{"formula": "(11-20) AuBaO2 surface", "sg": "P63/mmc, hexagonal", "case": "slab thickness = 6.3 Å", "xc": "PBEsol", "work function [eV]": 4.45}
{"formula": "Ta3In", "sg": "Pm-3n", "case": "neutral In-on-Ta antisite, 32-atom cell", "xc": "r2SCAN", "density of states within about 0.4 eV of the Fermi level [states/eV per atom]": 0.955}
{"formula": "Ti2VGe2", "sg": "P4/mbm", "xc": "r2SCAN", "lattice constant a [Å]": 6.564, "lattice constant c [Å]": 3.546, "density [g/cm³]": 6.344, "mean distance to the nearest neighbour [Å]": 2.524, "shortest distance between two atoms [Å]": 2.495}
{"formula": "Cr3Fe16MoRh4", "sg": "P-43m, cubic", "xc": "PBEsol+DMFT", "computed band gap [eV]": 0.00}
{"formula": "BaNb2O12Pb3Ti2", "sg": "I4mm, tetragonal", "xc": "MACE-MPA-0 (machine-learned potential)", "bulk modulus [GPa]": 94}
{"formula": "Sc2Sb2Se3Te3", "sg": "Cm", "xc": "vdW-DF3-opt1", "mean electron mass [m_e]": 0.35}
{"formula": "BCePt3", "sg": "Pm-3m, cubic", "xc": "PBEsol", "remark": "doubtful: the average over energy may be far from the value at the Fermi level itself, and can even change the other way", "density of states within about 0.4 eV of the Fermi level [states/eV per atom]": 2.092}
{"formula": "Cs2Pb2Se4Sr", "sg": "C2/m, monoclinic", "xc": "HISS+SOC", "computed widest gap near the Fermi level [eV]": 1.709, "computed gap between filled and empty levels [eV]": 1.709}